When an O vacancy with added H (charge +3; 2.1 Å into the amorphous InGaZnO4 from the interface; nearest its centre are H at 0.0 Å, O at 1.0 Å and O at 2.2 Å) in a stack of a-Al<sub>2</sub>O<sub>3</sub>/a-InGaZnO<sub>4</sub> stack is calculated with PBEsol on HSE06 geometries (remark: atoms' shifts narrowly missed their lab check; one small model of the interface; includes a wider rearrangement of the stack; an unsure alignment; atoms move off their sites; the passivant doesn't stay bonded at the defect), the initial-state In 3d XPS shift produced by the defect at a single atomic site 2.9 Å from its center is 0.81 eV, the initial-state O 1s XPS shift produced by the defect at a single atomic site 3.0 Å from its center is 0.05 eV, the initial-state Ga 2p XPS shift produced by the defect at a single atomic site 3.1 Å from its center is 0.49 eV, the initial-state O 1s XPS shift produced by the defect at a single atomic site 3.1 Å from its center is 0.63 eV, the initial-state O 1s XPS shift produced by the defect at a single atomic site 3.3 Å from its center is 0.88 eV and the defect-induced O 1s BE shift without final-state effects (one atom 3.4 Å from the defect center, lower signed value of the 2 site types there) is 0.64 eV.